First-principles data

Al1 B4 N5 (space group R3m), P = 20 GPa
functional: DFT (r2SCAN)
a: 2.620 Å
c lattice constant: 32.33 Å
ρ: 3.634 g/cm^3
average nearest-neighbor distance: 1.546 Å
shortest center-to-vertex distance in the B coordination polyhedron: 1.505 Å
maximum distance from B to its first-shell neighbors: 1.599 Å

Ca2CdZnSe4 (space group R3m)
functional: DFT (r2SCAN)
average high-frequency dielectric constant: 5.011
static refractive index n(0) averaged over directions: 2.239

Pb4 S1 Se2 Te1 (space group R3m), +1.5% (11-20) biaxial strain
functional: hybrid DFT (HSE06)
remark: without LO-TO splitting
highest-frequency Γ mode without LO–TO splitting: 200 1/cm

Cu1 Ti5 (space group Cmmm)
functional: hybrid DFT (HSE06)
ΘD (elastic): 415.0 K